Si(110), with one H on each top Si atom, etch step (*Si)(*SiH)2Si• + PF5(g) → (*Si)(*SiH)2SiF + PF4(g) (the dangling bond taking F from PF5), 1.25 nm² cell by transition-state theory on r2SCAN+rVV10 (remark: this method missed its lab check on barriers; semilocal DFT tends to lower or remove radicals' barriers) => log base 10 of the number of barrier crossings per second per open site from the gas at 25 °C and 1 Torr -4.1, log base 10 of the number of barrier crossings per second per open site from the gas at 250 °C and 1 Torr -1.8, log base 10 of the number of barrier crossings per second per open site from the gas at 600 °C and 1 Torr -0.3, log10(k/s⁻¹) for barrier crossing from the adsorbed state at 25 °C 4.1, log10(k/s⁻¹) for barrier crossing from the adsorbed state at 250 °C 7.5
(110) surface of germanium with every outermost atom terminated by a single hydrogen atom, etch step (*Ge)(*GeH)2GeBr + HF(g) → (*Ge)(*GeH)GeBrF + *GeH2 (HF breaking the Ge-Ge chain bond), 1.36 nm² supercell by transition-state theory on HSE06-D3(BJ)//r2SCAN+rVV10 with a ωB97M-V cluster correction (remark: r2SCAN+rVV10 missed its lab check on barriers) => log base 10 of the number of barrier crossings per second per open site from the gas at 25 °C and 1 Torr -37.0, log base 10 of the number of barrier crossings per second per open site from the gas at 250 °C and 1 Torr -19.7, log base 10 of the number of barrier crossings per second per open site from the gas at 600 °C and 1 Torr -10.4, log10(k/s⁻¹) for barrier crossing from the adsorbed state at 25 °C -31.6, log10(k/s⁻¹) for barrier crossing from the adsorbed state at 250 °C -12.8
OH-terminated α-cristobalite SiO$_{2}$(101) with 4.9 OH nm⁻² as single silanols, reaction O-AlMeCl* + H2O → O-AlMe(OH)* + HCl (co-reactant's ligand exchange; following O-H* + AlMe2Cl → O-AlMeCl* + CH4; the grafted Al is bonded to one O and one OH of the surface), 1.63 nm² surface cell by transition-state theory on HSE06-D3(BJ)//r2SCAN+rVV10 with a CCSD(T) cluster correction (remark: r2SCAN+rVV10 missed its lab check on barriers; a higher saddle may lie on the way) => decadic logarithm of the rate of passage over the barrier (s⁻¹ per empty site) starting from gas at 1 Torr and 200 °C -2.5, decadic logarithm of the rate of passage over the barrier (s⁻¹ per empty site) starting from gas at 1 Torr and 300 °C -1.8, decadic logarithm of the rate of passage over the barrier (s⁻¹ per empty site) starting from gas at 1 Torr and 400 °C -1.2, log10(k/s⁻¹) from the adsorbed state at 100 °C -6.2, log10(k/s⁻¹) from the adsorbed state at 200 °C -2.3, log10(k/s⁻¹) from the adsorbed state at 300 °C 0.3
NH$_{2}$/NH-terminated β-Si$_{3}$N$_{4}$(10-10) (4.5 NH$_{2}$/nm², 4.5 NH/nm²), etch step (*N)2Si(OH)2 + H2O(g) → (*N)Si(OH)3 + *NH (H2O breaking the Si-N back bond; once the site has reacted with 1 H2O), 1.32 nm² supercell by transition-state theory on HSE06-D3(BJ)//r2SCAN+rVV10 with a ωB97M-V cluster correction (remark: r2SCAN+rVV10 missed its lab check on barriers; a lower path may exist) => log base 10 of the number of barrier crossings per second per open site from the gas at 25 °C and 1 Torr -28.8, log base 10 of the number of barrier crossings per second per open site from the gas at 250 °C and 1 Torr -15.6, log base 10 of the number of barrier crossings per second per open site from the gas at 600 °C and 1 Torr -8.5, log10(k/s⁻¹) for barrier crossing from the adsorbed state at 25 °C -28.0, log10(k/s⁻¹) for barrier crossing from the adsorbed state at 250 °C -10.9, log10(k/s⁻¹) for barrier crossing from the adsorbed state at 600 °C -1.9